First-principles data

MnGeTe₃ [R3̄, no. 148] (spins alternating (0001) planes) was studied in rev-vdW-DF2, where its net magnetization equals 0.0 μ_B/atom.